Computed values

- Y3IrO7 in #20: HSE06 (remark: not the ground state) magnetic moment 0.2 μB per atom
- Fe2Co5Ni2Si in #123, (1 1 0) surface, d_slab = 6.9 Å: BEEF-vdW magnetic moment 1.3 μB per atom
- Mn2Ga2Sn in #164: r2SCAN magnetic moment 1.0 μB per atom
- Pd4Co3CuO8 in R-3m: HSE06 magnetic moment 0.1 μB per atom
- CsVS3, (100) surface slab, ~10 Å thick, indexed on the ordered crystal's axes: MS1 magnetic moment 0.2 μB per atom
- Fe3Sn in #221, (1 1 1) surface, d_slab = 4.3 Å: r2SCAN magnetic moment 2.1 μB per atom
- IrCo in #164: LDA magnetic moment 0.8 μB per atom
- CoPt5 in #189, (10-10) surface, d_slab = 8.2 Å: HISS magnetic moment 0.9 μB per atom